First-principles data

Task: estimate the DFT-r2SCAN result for FeOF [Pmn21].
Answer: magnetic moment 0.00 μB per atom

Task: estimate the DFT-HSE06 result for PtHfO4 [Imma].
Answer: calculated least direct gap 2.95 eV